tetragonal RuCs2O2Cl4(100) slab [I4/mmm], d_slab = 14.5 Å / r²SCAN+rVV10 / surface energy: 0.18 J m⁻²
tetragonal CoIrW2 [P4/mmm], Fe(Co) center, sublattice concentration 1/8 / SevenNet-0 (machine-learned potential) / energy of substitution: 0.37 eV
orthorhombic Ba2HgSbBi(100) slab [Cmc21], d_slab = 9.8 Å / SG4 / ionisation energy: 3.55 eV
orthorhombic CuPtMn2 [F222] / SevenNet-l3i5 (machine-learned potential) (remark: not the ground state) / V/N: 14.2 Å3/atom